Computed values

Within PBE0-D3(BJ)//ωB97X-D3(BJ), the gas-phase dissociation ZrCl3(OiPr) → ZrCl2(OiPr) + Cl (remark: not checked against measurements) is found to have a bond strength (BDE, 0 K) of 4.98 eV.